DFT results

A surface O atom (bonded to H and 2 Hf; donating an H bond to S; 0.1 Å above the adsorbate-free surface's top heavy atom) beside reacted MeSH (split into CH3S (on Hf) and H (on O)) on bare, unpassivated (-111) surface of the monoclinic polymorph of HfO2 (adsorbed at an areal density of 0.76/nm²) was studied in r²SCAN+rVV10 (remark: other products may be lower), where its internuclear distance of the oxygen-hydrogen bond equals 0.97 Å, its smallest bond length d(O–Hf) equals 2.13 Å, its O-Hf bond length (max) equals 2.17 Å and its H···acceptor distance of the hydrogen bond donated to S equals 2.45 Å. Within r²SCAN+rVV10, a surface O atom (bonded to H and 3 Cu; 0.1 Å below the adsorbate-free surface's top heavy atom) beside reacted HBr (split into Br (on Cu) and H (on O)) on pristine Cu2O (111) facet (adsorbed at an areal density of 0.81/nm²) (remark: another termination may be more stable; the surface is metastable, as it has a lower form; includes a rearrangement of the slab; other products may be lower) is found to have an internuclear distance of the oxygen-hydrogen bond of 0.97 Å, a smallest bond length d(O–Cu) of 1.85 Å and an O-Cu bond length (max) of 1.94 Å. A surface O atom (bonded to H and Zn; accepting 2 H bonds from O; 0.6 Å above the adsorbate-free surface's top heavy atom) beside intact adsorbed HCOOH on hydroxylated wurtzite ZnO(0001) surface with 5.6 OH per nm² in bridge sites (adsorbed at an areal density of 0.92/nm²) was studied in r²SCAN+rVV10 (remark: the slab has an unscreened polarization field; at best metastable, as a reacted form is lower; a bond of the surface opens), where its internuclear distance of the oxygen-hydrogen bond equals 0.96 Å, its internuclear distance of the oxygen-zinc bond equals 1.97 Å and its smallest hydrogen–acceptor separation in hydrogen bonds donated to this atom by oxygen equals 1.67 Å. Within r²SCAN+rVV10, a surface O atom (bonded to H and Ga, and to Si of the adsorbate; donating an H bond to Cl; 0.2 Å below the adsorbate-free surface's top heavy atom) beside reacted SiMe3Cl (split into C3H9Si (on O) and Cl (on Ga)) on hydroxylated (010) surface of β-Ga2O3 with OH densities of 5.8 nm⁻² (terminal) and 5.8 nm⁻² (bridging) (adsorbed at an areal density of 0.73/nm²) (remark: other products may be lower) is found to have an internuclear distance of the oxygen-hydrogen bond of 0.98 Å, an internuclear distance of the oxygen-gallium bond of 2.01 Å, a surface–adsorbate O–Si bond length of 1.72 Å and a H···acceptor distance of the hydrogen bond donated to Cl of 2.21 Å. Within r²SCAN+rVV10, a surface O atom (bonded to H and 2 Al, and to W of the adsorbate; 0.1 Å above the adsorbate-free surface's top heavy atom) beside the adsorbed product of the step O-H* + O-WCl4* → (O)2WCl3* + HCl (earlier: WCl5 binds at O-H and loses Cl as HCl) on hydroxylated alpha-phase Al2O3 (0001) with 15.3 × 10¹⁴ bridging OH groups per cm² (adsorbed at an areal density of 0.73/nm²) (remark: the product may have lower forms) is found to have an internuclear distance of the oxygen-hydrogen bond of 0.97 Å, a smallest bond length d(O–Al) of 1.90 Å, an O-Al bond length (max) of 2.11 Å and a surface–adsorbate O–W bond length of 2.19 Å. A surface O atom (bonded to H and Ge, and to Zr of the adsorbate; 0.1 Å above the adsorbate-free surface's top heavy atom) beside reacted ZrCl4 (split into Cl3HOZr (with OH from the slab, on O) and Cl (on Ge)) on Ge(100)-(2×1) slab with one OH at the same end of every dimer in a row and one H at the opposite end (adsorbed at an areal density of 0.78/nm²) was studied in r²SCAN+rVV10 (remark: other products may be lower), where its internuclear distance of the oxygen-hydrogen bond equals 0.97 Å, its internuclear distance of the oxygen-germanium bond equals 1.87 Å and its surface–adsorbate O–Zr bond length equals 2.27 Å. Within r²SCAN+rVV10, a surface O atom (bonded to H and 2 La, and to Ti of the adsorbate; level with the adsorbate-free surface's top heavy atom; one of 2 alike) beside the adsorbed product of the step O-H* + TiCl4 → O-TiCl3* + HCl on hydroxylated hexagonal La2O3(0001) (10.0 OH/nm²) (adsorbed at an areal density of 0.83/nm²) (remark: one of several forms of this termination; the surface is metastable, as it has a lower form; the product may have lower forms) is found to have an internuclear distance of the oxygen-hydrogen bond of 0.97 Å, a smallest bond length d(O–La) of 2.51 Å, an O-La bond length (max) of 2.97 Å and a surface–adsorbate O–Ti bond length of 2.01 Å. An O atom (in OH; bonded to H, and to Si of the surface; accepting an H bond from O) of reacted O3 (split into OH (with H from the slab, on Si) and HO2 (with H from the slab, on Si)) on α-cristobalite SiO2(101) surface carrying 4.9 Si-H per nm² (adsorbed at an areal density of 0.61/nm²) was studied in r²SCAN+rVV10 (remark: other products may be lower), where its internuclear distance of the oxygen-hydrogen bond equals 0.96 Å, its O–Si bond length to the surface equals 1.64 Å, its d(H···A) of the H-bond accepted from O equals 2.03 Å and its height above the topmost non-hydrogen atom of the adsorbate-free surface equals 1.0 Å.